Calculated properties

Q: What does rVV10 give for C4H16Cl4FeN2 (No. 14) (external pressure of 1.5 GPa)?
A: The wavenumber of the lowest-lying optical phonon at the Brillouin zone centre (negative if imaginary) is 36.20 cm^-1.

Q: What does PET-MAD-S 1.6 (machine-learned potential) give for PbSi6C3Ge4 (R3m)?
A: The wavenumber of the lowest-lying optical phonon at the Brillouin zone centre (negative if imaginary) is 35.40 cm^-1.